{"compound": "Al₄Cu₄P₁₂Se₄Si₇", "space_group": "P1", "method": "r²SCAN with the gap of HSE06, with independent particles", "largest principal refractive index at 1310 nm": 3.07}
{"compound": "SSiY", "space_group": "P3m1", "system": "wavelength: 633, thickness: 10", "method": "PBEsol, from the optical spectrum", "free-carrier plasma energy [eV]": 3.17}
{"compound": "cubic BaTiO3", "space_group": "Pm-3m", "method": "HSE06", "calculated minimum direct energy gap [eV]": 3.33, "calculated E_g (with SOC) [eV]": 3.24, "mass density [g/cc]": 6.16, "formation energy ΔE_cp relative to the most competing phases [meV/atom]": 12, "experimental value": "band gap = 3.41 eV (thermal gap from high-temperature equilibrium conductivity (above 600 C), conductivity minimum vs PO2), density = 6.02 g/cm³ (cubic)"}
{"compound": "AlDyGa", "space_group": "P6₃/mmc", "method": "phonons alone in r²SCAN, at 300 K", "electron mean free path λ at 300 K (r2SCAN) [nm]": 6.7}